At the LAK ΔSCF on r2SCAN geometries level, a Ga atom (with a share of the trapped electrons; neighbours O at 1.89, 1.92, 1.95 and 1.96 Å; nearest metal In at 2.62 Å; 1.95 Å from the defect) at an O vacancy (charge 0; the missing O was bonded to 2 In and 2 Ga; nearest metals In at 1.6 Å, Ga at 2.0 Å, Ga at 2.4 Å, In at 2.6 Å and Zn at 2.9 Å) in non-crystalline InGaZnO4 (remark: not checked against measurements; a learned potential made the glass) shows a XPS chemical shift ΔE_b of the Ga 2p level relative to its mean in the defect-free film of -0.23 eV.